Computed values

Q: What does HSE06 give for v_B in zinc-blende boron nitride (charge -2, spin 1/2, about C3v symmetry, nucleus: B with 4 N at 1.48 to 1.61 Å, 4.02 Å from the atom with the most spin, mean of 3 alike) (remark: in a test radical the isotropic part was over 25% off the all-electron value)?
A: The principal ¹¹B hyperfine coupling constant of smallest magnitude is -0.35 MHz, the ¹¹B principal hyperfine component A2 (intermediate in magnitude) is -0.62 MHz, the principal ¹¹B hyperfine coupling constant with the largest absolute value is 1.64 MHz and the core polarisation term of the ¹¹B isotropic HFCC is -0.10 MHz.